Computed values

Calculations on a palladium dopant on a hafnium site in m-HfO2 (energetically preferred configuration in each charge state) with HSE06 hybrid DFT (remark: not checked against measurements) yield a ΔV_rel (q = -1, E_F = E_V) of 2.9 Å³ and a V_rel (q = -1, E_F = CBM) of 2.8 Å³. Calculations on a molybdenum dopant on a silicon site in zinc-blende SiC (energetically preferred configuration in each charge state) with DD-r2SCAN (remark: not checked against measurements) yield a ΔV_rel (q = +2, E_F = E_V) of 5.0 Å³, a V_rel (q = +2, E_F = CBM) of 4.4 Å³, a dE_f/dε_∥ ((001) biaxial strain, tension positive, charge state +2, E_F = E_VBM) of -99 meV/% and a dE_f/dε (uniaxial stress ∥ [110], tensile ε > 0, q = +2, E_F = E_VBM) of -52 meV/%. Calculations on hydrogen in an interstitial position paired with a lattice vacancy in c-Si (energetically preferred configuration in each charge state) with DD-r2SCAN (remark: the spin is unsure) yield a ΔV_rel (q = -1, E_F = E_V) of -7.1 Å³, a V_rel (q = -1, E_F = CBM) of -4.3 Å³, a dE_f/dε_∥ ((001) biaxial strain, tension positive, charge state -1, E_F = E_VBM) of 55 meV/%, a strain derivative of the defect formation energy for uniaxial stress along [110] (tensile strain positive), charge state -1, E_F at the VBM, minimum over defect orientations of -2 meV/% and a maximum strain derivative of the defect formation energy over orientations, uniaxial tension along [110], charge state -1, Fermi level at the VBM of 54 meV/%.